Simulation summary

Cd2HgZn3S6 in Pm, no. 6, neutral Cd on the Zn site (Cd_Zn) (site 1 of 3), 24-site supercell, all Δμ = 0 relative to the elemental phases by r2SCAN => E_f 0.43 eV
Mg4TiPt5 in P4/mmm, (110) surface, 8.3 Å film by r2SCAN => average nearest-neighbor distance 2.652 angstrom, slab thickness between the outermost nuclei 6.805 angstrom, minimum interatomic distance 2.521 angstrom